Calculated properties

Formula & Space group & Theory & Formation energy [eV per atom] \\
\hline
Pd2Te3 & R-3m & rVV10 & -0.3 \\